First-principles data

HSE06 hybrid DFT gives the complex formed by Sc on the Al site and O on the N site in w-AlN (spin-1/2 center with charge 0 and roughly C1 symmetry) a total aluminum spin population of 0.34 electrons, a total nitrogen spin population of 0.21 electrons, a total oxygen spin population of 0.07 electrons and a total scandium spin population of 0.38 electrons.
PBEsol on HSE06 geometries predicts that Ca on the Al site in alpha-Al₂O₃ (spin-1 center in the +1 charge state, symmetry close to C1) has a total aluminum spin population of -0.01 electrons, a total calcium spin population of 0.03 electrons and a total oxygen spin population of 1.98 electrons.